Calculated properties

Q: What does DFT (r2SCAN) give for Cs₂NaAlH₆ (Fm3̄m, cubic)?
A: The effective mass of electrons is 0.40 m_0.

Task: estimate the DFT (r2SCAN) result for K₃TaO₄ (I4̄2m, tetragonal).
Answer: shortest Ta–O bond length 1.86 angstrom and shortest K–O bond length 2.62 angstrom

Task: estimate the DFT (r2SCAN) result for Ti(CO3)2 (P21/c).
Answer: hole effective mass along the b axis 1.6 m_0, effective hole mass along a direction 3° from the a axis 2.7 m_0 and hole effective mass at 3° from the normal to the ab plane 3.8 m_0

Task: estimate the r²SCAN+U result for Sr2LaMn2O7 (I4mm).
Answer: degree of spin polarization of the current 100 %